Compound  Symmetry  System  Functional  Remark  Result
La3IrSn3Ge2  P-62m  (10-10) surface, 19.8 Å film  r2SCAN  doubtful: the cells may differ in a second way, such as a distortion that only some of them made, so their differences needn't come from the stated change  density of states within about 0.2 eV of the Fermi level 0.399 states/eV per atom
Al4 Ni3 Rh1(110)  P4/mmm  slab thickness = 6.1 Å  PBEsol  -  density of states within about 0.2 eV of the Fermi level 0.543 states/eV per atom
Pt4In  I4/m  (100) surface, 12.5 Å film  mBEEF  -  density of states within about 0.2 eV of the Fermi level 0.860 states/eV per atom
Ba1 Si2 Zn2(100)  I4/mmm  slab thickness = 8.9 Å  r2SCAN+SOC  -  density of states within about 0.2 eV of the Fermi level 0.200 states/eV per atom
N4 Nb1 Ti1 Zr2(11-20)  P-6m2  slab thickness = 4.6 Å  r2SCAN+rVV10  -  density of states within about 0.2 eV of the Fermi level 0.717 states/eV per atom
Mg2 Pd4 Sc3  P-3m1  -  HISS  -  density of states within about 0.2 eV of the Fermi level 0.535 states/eV per atom
Ag3InGa3  P63/mmc  (0001) surface, 11.9 Å film  SG4  doubtful  density of states within about 0.2 eV of the Fermi level 0.463 states/eV per atom
Ga2 La1 Zr2(100)  I4/mmm  slab thickness = 4.3 Å  r2SCAN  -  density of states within about 0.2 eV of the Fermi level 1.615 states/eV per atom
Cu2 Ga1 Ni3  P-3m1  -  HSE12s  -  density of states within about 0.2 eV of the Fermi level 0.255 states/eV per atom
cobalt monotelluride  P4/nmm  -  TASK  -  density of states within about 0.2 eV of the Fermi level 0.913 states/eV per atom; mean Fermi velocity 3.159 10⁵ m/s
Cu1 Ru2 Sc3  P4/mmm  -  LDA  -  density of states within about 0.2 eV of the Fermi level 0.601 states/eV per atom
Al2 Cu1 Ga1 Hf3 Rh2(010)  Amm2  slab thickness = 18.5 Å  r2SCAN+SOC  doubtful  density of states within about 0.2 eV of the Fermi level 0.416 states/eV per atom
B1 Co6 Hf2  Fm-3m  -  r2SCAN  -  density of states within about 0.2 eV of the Fermi level 0.287 states/eV per atom; spin polarisation near the Fermi level -84.49 %; largest spin moment on one atom 0.714 μB
C2 P1 S1 V4(11-20)  P-6m2  slab thickness = 4.6 Å  HSE06  -  density of states within about 0.2 eV of the Fermi level 0.361 states/eV per atom
Au3InSb2  I4/mmm  -  r2SCAN+SOC  -  density of states within about 0.2 eV of the Fermi level 0.387 states/eV per atom
Al4 Ti2 Y1(100)  I4/mmm  slab thickness = 3.4 Å  PBEsol  -  density of states within about 0.2 eV of the Fermi level 1.548 states/eV per atom
Au1 Ga3 Sc4(110)  P4/mmm  slab thickness = 11.8 Å  SOGGA  -  density of states within about 0.2 eV of the Fermi level 0.828 states/eV per atom
S1 Se5 Sn2 Ta1  Cm  isolated sheet, 2 ML  BEEF-vdW  -  density of states within about 0.2 eV of the Fermi level 0.194 states/eV per atom
Au3Sn2Bi  P21/m  (010) surface, 4.2 Å film  HSE06  -  density of states within about 0.2 eV of the Fermi level 0.311 states/eV per atom
In3Se4  R-3m  -  r2SCAN-L  -  density of states within about 0.2 eV of the Fermi level 0.164 states/eV per atom
In1 Pd1 Pt1 Sc1(110)  F-43m  slab thickness = 9.2 Å  TM  doubtful  density of states within about 0.2 eV of the Fermi level 0.489 states/eV per atom
InAl8  I4/mmm  -  PBEsol  -  density of states within about 0.2 eV of the Fermi level 0.430 states/eV per atom
Al1 Co1 Y2(110)  P4/mmm  slab thickness = 9.6 Å  HSE06  -  density of states within about 0.2 eV of the Fermi level 0.455 states/eV per atom; spin polarisation near the Fermi level -19.65 %; largest spin moment on one atom 1.853 μB
Sc2NiIn2Sn4  Cmmm  (100) surface, 4.2 Å film  HSE06  -  density of states within about 0.2 eV of the Fermi level 0.466 states/eV per atom